DFT results

cubic Lu2O3, interstitial Lu (Lu_i), optimal growth conditions for forming the defect by r2SCAN with HSE06 band edges (remark: further charges may be stable) => ΔH_f (E_F = E_VBM + E_g/2) 0.29 eV
orthorhombic SrSnO3 (#74), substitutional Cl impurity at the O site (Cl_O), Wyckoff position 8g (0.25, 0.04, 0.25), chemical potential limit giving the lowest defect formation energy by r2SCAN with HSE06 band edges (remark: further charges may be stable; The perfect crystal gains by a distortion that a defect or a carrier set off in another calculation, so it is probably unstable at 0 K, and these numbers are for the undistorted form) => ΔH_f (E_F = E_VBM + E_g/2) 1.60 eV
orthorhombic MgMoTeO6 (#18), substitutional Al impurity at the Mg site (Al_Mg), optimal growth conditions for forming the defect by r2SCAN+rVV10 with HSE06 band edges (remark: further charges may be stable) => ΔH_f (E_F = E_VBM + E_g/2) 0.25 eV
hexagonal Na3As (#194), substitutional Se impurity at the As site (Se_As), optimal growth conditions for forming the defect by r2SCAN with HSE06 band edges (remark: further charges may be stable) => ΔH_f (E_F = E_VBM + E_g/2) -0.37 eV
Cd4SeS3 (R3m), F on Se's site, in the growth that favours it most by r2SCAN+rVV10 with HSE06 band edges => ΔH_f (E_F = E_VBM + E_g/2) 0.49 eV
triclinic SbOF3 (#2), missing F atom (v_F), Wyckoff 2i, x = 0.4, y = 0.13, z = 0.27, at equilibrium with the decomposition phases by r2SCAN+rVV10 with HSE06 band edges => ΔH_f (E_F = E_VBM + E_g/2) 0.93 eV
orthorhombic Ca2TiO4 (#62), substitutional Cl impurity at the O site (Cl_O), Wyckoff position 8d at (0.16, 0.54, 0.28), chemical potential limit that minimizes the defect formation energy by r2SCAN with HSE06 band edges => ΔH_f (E_F = E_VBM + E_g/2) 0.34 eV
tetragonal AgAuF4 (#140), missing Au atom (v_Au), optimal growth conditions for forming the defect by r2SCAN with HSE06 band edges (remark: further charges may be stable) => ΔH_f (E_F = E_VBM + E_g/2) 1.55 eV
cubic Ba2TiSnO6 (#225), missing O atom (v_O), optimal growth conditions for forming the defect by r2SCAN with HSE06 band edges (remark: further charges may be stable) => ΔH_f (E_F = E_VBM + E_g/2) 0.62 eV
La(CN2)Cl (P21/m), Pr on La's site, in equilibrium with the phases into which the crystal would decompose by r2SCAN with HSE06 band edges (remark: further charges may be stable) => ΔH_f (E_F = E_VBM + E_g/2) 0.02 eV
trigonal CaZn2Sb2 (#164), substitutional O impurity at the Sb site (O_Sb), optimal growth conditions for forming the defect by r2SCAN+rVV10 with HSE06 band edges (remark: further charges may be stable) => ΔH_f (E_F = E_VBM + E_g/2) 1.71 eV
TiSn3O8 (Immm), interstitial H, in the growth that favours it most by r2SCAN with HSE06 band edges (remark: further charges may be stable) => ΔH_f (E_F = E_VBM + E_g/2) -0.11 eV
orthorhombic MgGaF5 (#20), substitutional Al impurity at the Mg site (Al_Mg), optimal growth conditions for forming the defect by r2SCAN with HSE06 band edges (remark: further charges may be stable) => ΔH_f (E_F = E_VBM + E_g/2) -0.72 eV
BiSb7Te12 (C2/m), interstitial Sb, in the growth that favours it most by r2SCAN+rVV10 with HSE06 band edges (remark: further charges may be stable) => ΔH_f (E_F = E_VBM + E_g/2) 1.88 eV
orthorhombic MgCd2Se2S (#36), substitutional In impurity at the Cd site (In_Cd), optimal growth conditions for forming the defect by r2SCAN+rVV10 with HSE06 band edges (remark: further charges may be stable) => ΔH_f (E_F = E_VBM + E_g/2) -0.31 eV
HP2-SiS2, substitutional P impurity at the Si site (P_Si), Wyckoff position 4e (0.2, 0.13, 0.66), at the chemical potential limit most favorable to the defect by r2SCAN with HSE06 band edges => ΔH_f (E_F = E_VBM + E_g/2) 0.66 eV